Zr3Ta3NiGe2 (P-62m) by LDA (remark: doubtful: it includes the strain energy of another functional's geometry) -> ΔE_mix vs. P-62m Zr6NiGe2 and P-62m Ta6NiGe2 103.3 meV atom⁻¹